First-principles data

compound, method, remark, "atomic adsorption energy with respect to the isolated atom, once incorporated into or reconstructing the surface [eV]"
adsorbed Ru monomer at a type-B step (triangular microfacet) on Hf(0001), DFT (PBEsol), "the same calculation in r2SCAN+rVV10 missed its lab check on metal adatoms; one such structure, met by chance", -8.670